Computed values

At the r2SCAN level, NbV2S (Cmcm) shows a colour parameter L* of 80, a CIELAB a* (+ red, − green) of 0.00, a CIE b* of 2 and a metric chroma C*_ab of 2.
At the r2SCAN level, LaNi4In (Cmmm) shows a colour parameter L* of 82, a CIELAB a* (+ red, − green) of 1, a CIE b* of 7 and a metric chroma C*_ab of 8.
According to r2SCAN, Ti4Nb4Zn (I4/mmm) has a colour parameter L* of 83, a CIELAB a* (+ red, − green) of -1, a CIE b* of 7 and a metric chroma C*_ab of 8.
According to r2SCAN, V2Co9Pd (P4/mmm) has a colour parameter L* of 84, a CIELAB a* (+ red, − green) of 2, a CIE b* of 1 and a metric chroma C*_ab of 2.
According to r2SCAN, Sc3Ti (P6_3/mmc) has a colour parameter L* of 79, a CIELAB a* (+ red, − green) of 1, a CIE b* of -2 and a metric chroma C*_ab of 2.
At the r2SCAN level, CuTi6N4 (Cmcm) shows a colour parameter L* of 77, a CIELAB a* (+ red, − green) of 3, a CIE b* of 3 and a metric chroma C*_ab of 4.
According to r2SCAN, Ba2Ag5In4 (Fmmm) has a colour parameter L* of 82, a CIELAB a* (+ red, − green) of 1, a CIE b* of 3 and a metric chroma C*_ab of 3.
At the r2SCAN level, Y2Pt8As (Amm2) shows a colour parameter L* of 81, a CIELAB a* (+ red, − green) of 1, a CIE b* of 3 and a metric chroma C*_ab of 3.
According to r2SCAN, ScZr2Al2 (P4/mbm) has a colour parameter L* of 71, a CIELAB a* (+ red, − green) of 1, a CIE b* of 4 and a metric chroma C*_ab of 4.
At the r2SCAN level, YMgPd4 (F-43m) shows a colour parameter L* of 83, a CIELAB a* (+ red, − green) of -6, a CIE b* of 8 and a metric chroma C*_ab of 10.
According to r2SCAN, Ni2SbAs3 (Pm) has a colour parameter L* of 82, a CIELAB a* (+ red, − green) of 0.00, a CIE b* of 0.00 and a metric chroma C*_ab of 0.00.
According to r2SCAN, Ca2Ag5Zn4 (Fmmm) has a colour parameter L* of 90, a CIELAB a* (+ red, − green) of -2, a CIE b* of 9 and a metric chroma C*_ab of 9.
At the r2SCAN level, Ca2Pd3Au3 (Pmmm) shows a colour parameter L* of 76, a CIELAB a* (+ red, − green) of 4, a CIE b* of 2 and a metric chroma C*_ab of 4.
According to r2SCAN, Nb5W (Cmmm) has a colour parameter L* of 80, a CIELAB a* (+ red, − green) of 1, a CIE b* of -1 and a metric chroma C*_ab of 2.
At the r2SCAN level, Zr3PdIn4 (P4/mmm) shows a colour parameter L* of 74, a CIELAB a* (+ red, − green) of 1, a CIE b* of 0.00 and a metric chroma C*_ab of 1.
According to r2SCAN, Y3Ag (Immm) has a colour parameter L* of 75, a CIELAB a* (+ red, − green) of 0.00, a CIE b* of -3 and a metric chroma C*_ab of 3.